Calculated properties

| crystal | symmetry | system | theory | remark | γ_surf [J/m2] |
|---|---|---|---|---|---|
| MgZnIn(112̄0) slab | P6̄m2 | 9.3 Å film | r2SCAN+SOC | - | 0.67 |
| InBi(010) slab | Pmmn | 14.1 Å film | HSE06 | doubtful: it includes the strain energy of another functional's geometry | 0.40 |
| Ti₂NbGe₂(100) slab | P4/mbm | 6.8 Å film | LDA | doubtful: it includes the strain energy of another functional's geometry | 2.66 |
| Y₃Ni₂Si₂(010) slab | Immm | 4.1 Å film | LDA | doubtful: it includes the strain energy of another functional's geometry | 1.61 |
| LiLuSTe(112̄0) slab | P3m1 | 10.2 Å film | r²SCAN | - | 0.62 |
| RhPt₃In(001) slab | Cmcm | 7.9 Å film | PBEsol | - | 1.97 |
| Zr₃Ti₃GeSi₂(101̄0) slab | P6̄2m | 6.1 Å film | PET-OMAD-S (machine-learned potential) | - | 2.24 |
| NbW₂AlN₄(112̄0) slab | P3m1 | 7.5 Å film | PET-OMat-S (machine-learned potential) | - | 1.27 |
| Sc2AgGa2 | P4/mbm | (100) surface, 6.7 Å film | MACE-MPA-0 (machine-learned potential) | - | 1.38 |
| L12 Fe₃Ni(111) slab | - | 8.0 Å film | PET-OMat-S (machine-learned potential) | - | 2.24 |
| V₄ZnC₂S(112̄0) slab | P6̄m2 | 7.5 Å film | PET-MAD-S 1.6 (machine-learned potential) | - | 2.23 |
| CaBiO₂I(110) slab | Cmcm | 10.5 Å film | SevenNet-l3i5 (machine-learned potential) | - | 0.54 |